HSEsol predicts that Al₄BaC₂N₂ (space group P4₂/m) has a total magnetic moment per atom of 0.00 μ_B/atom.

r²SCAN+rVV10 predicts that AgS₂Sc (space group R3m) has a bulk elastic modulus of 76 GPa.

DFT (r2SCAN) gives O₂Rb₂ (space group Immm) a formation enthalpy of -1.13 eV per atom. When it is measured, the formation enthalpy is -472 kJ/mol, or -1.223 eV/atom (298 K).

DFT (r2SCAN) gives Ca2Ni2Cd (space group Immm) a calculated band gap E_g of 0.00 eV.

DFT (PBEsol) predicts that the (112) surface of PaSn4 (space group I4/m) has a surface energy γ of 0.90 J/m².

DFT (r2SCAN) gives AlGaTb (space group P6̄m2) a r2SCAN resistivity of a square wire of width 8 nm at room temperature of 36.7 μΩ·cm.

ensemble Monte Carlo (on r²SCAN's valleys corrected by HSE06) gives chalcopyrite As₂MgSi (bands: hse06, direction: fastest, kelvin: 300, field: 100, length: 50) a MC-simulated electron mobility μ_n along the applied field of 570 cm² V⁻¹ s⁻¹.

r²SCAN+rVV10 predicts that Cs₅P₃Sn (space group P2₁/c) has a formation enthalpy of -0.51 eV per atom.

DFT (r2SCAN) predicts that the (0001) surface plane of B₁₀S₂Sc₇ (space group P6̄m2) has a surface energy γ of 1.65 J/m².

PBE0 gives KNbB2O6 (space group Pmn21) a formation enthalpy of -2.61 eV per atom.

r²SCAN+U predicts that CuOTl (space group R3̄c) has a bulk elastic modulus of 20 GPa.

DFT (r2SCAN) gives B₂CsHfO₉RbW (space group C2) an ε_∞ of 2.62, a wavenumber of the lowest optical phonon at the Γ point of 21 1/cm and a top of the phonon spectrum at Γ with the LO–TO correction applied of 1435 1/cm.

r²SCAN+U predicts that CaLaMoO₆Ti (space group P2₁) has a cell volume per atom of 12.4 A^3/atom.

r²SCAN+rVV10 with independent particles and HSE06's gap predicts that NaSi2N3 (space group Cmc21) (gap: HSE06, wavelength: 589, thickness: 500) has a variation of the optical absorption onset with polarisation of 0.16 eV, an optical absorption coefficient α at 589 nm of 0.00 per μm, a theoretical maximum solar cell efficiency for a film 500 nm thick of 0.0 %, an independent-particle electronic dielectric constant of 3.72 and a constringence of 48.3.

DFT (r2SCAN) predicts that the (112) surface plane of B₂C₂Y (space group P4/mbm) has a surface energy γ of 1.88 J/m².

a photodiode's simulation (drift-diffusion, with HSE06's gap and AMSET on r²SCAN's bands) predicts that In₂O₉Sc₄ (space group P3̄c1) (wavelength: 213, thickness: 1200, diameter: 40, bias: 3, gap: HSE06, bands: semilocal) has a PD bandwidth of 14.02 GHz, a quantum efficiency at a wavelength of 213 nm of 100 %, a bandwidth-efficiency product (BEP) of 14.02 GHz and a saturation current density J_sat of 3322.9 A/cm².

DFT (r2SCAN) gives AsCsIn₂Sb (space group I4mm) a total magnetic moment per atom of 0.00 μ_B/atom.

DFT (r2SCAN) predicts that the (210) surface plane of cubic FeS₂ (no spin) (remark: may be polar) has a surface energy γ of 1.58 J/m².

DFT (r2SCAN) gives Cu3SeS2 (space group Imm2) a formation enthalpy of -0.25 eV per atom.

r²SCAN+rVV10 predicts that the (100) surface plane of PrS₆Sb₃ (space group P2₁/m) has a surface energy γ of 0.28 J/m².

AMSET without the carriers' screening of phonons (r²SCAN's bands fitted to HSE06's, with spin-orbit coupling) gives BiSbTe₄ (space group P3m1) (temperature: 600, bands: hse06, carriers: holes, doping: 19) an AMSET hole drift mobility at T = 600 K of 5 cm² V⁻¹ s⁻¹, a hole drift mobility along the second-best axis at T = 600 K from AMSET of 6 cm² V⁻¹ s⁻¹, a POP share of the total hole scattering rate at 600 K (pure crystal) of 80 %, a Fröhlich scattering rate for holes in the pristine material at 600 K of 143.0 per ps, a hole mobility at p = 10¹⁹ cm⁻³ and 600 K (AMSET) of 4 cm² V⁻¹ s⁻¹ and an electrical conductivity σ computed with AMSET for 10¹⁹ cm⁻³ hole doping at 600 K of 33 S/cm.

DFT (r2SCAN) predicts that AsLaNiO₆ (space group P6₃22) has a Debye-averaged speed of sound of 3.71 km/s, a highest acoustic velocity v_max over all propagation directions of 7.11 km/s, a speed of the slowest acoustic mode in its slowest direction of 2.89 km/s, a longitudinal acoustic impedance of the polycrystalline aggregate of 37.7 MRayl and a Cahill's glass limit of the phonon thermal conductivity at room temperature of 1.17 W m-1 K-1.

hybrid DFT (HSE06) gives Hf₃O₃₀Pb₁₀Sn₇ (space group R3) a calculated band gap E_g of 3.35 eV.

DFT (r2SCAN) gives AlIn₃P₄ (space group P4̄3m) a total magnetic moment per atom of 0.00 μ_B/atom.

r²SCAN+U predicts that Bi₃Cr₃Fe₂O₁₆Pb₄ (space group C2) has a total magnetic moment per atom of 0.00 μ_B/atom.

Boltzmann equation in PET-MAD, on a structure that the potential relaxed and DFT didn't predicts that Cl₄CuK (space group P2₁/c) (temperature: 300) has a phonon ⟨Γ/ω⟩ at room temperature (MLIP, BTE) of 30.60 %.

DFT (r2SCAN) predicts that Ga₁₂Li₄MgZn₁₂ (space group I4̄3m) has a rigidity modulus of 24 GPa and a modulus of elasticity of 65 GPa.

r²SCANh predicts that Au₂BeCdCs₂Te₄ (space group C222) has a calculated minimum direct energy gap of 2.94 eV and a ρ_calc of 6.05 g/cc.

DFT (r2SCAN) gives the (202̄3) surface plane of COsRe₂ (space group P6̄m2) a surface energy γ of 3.84 J/m².

DFT (r2SCAN) gives BiCaLi₆Sn₂ (space group Immm) a photon-energy span of the optically clear window above the lowest-lying plasmon mode of 0.24 eV, a bandwidth of hyperbolic dispersion of 0.00 eV, a chroma √(a*² + b*²) of 34, a CIE L* of 45, a colour coordinate a* of 13 and a yellowness (b*) of -32.

DFT (r2SCAN) predicts that the (100) surface plane of Si₁₀Ta₂W₃ (space group C2/m) has an electron work function of 4.39 eV.

r²SCANh predicts that MgGaAlGeAs4 (space group I-4) has a total (electronic + ionic) dielectric constant of 11.3.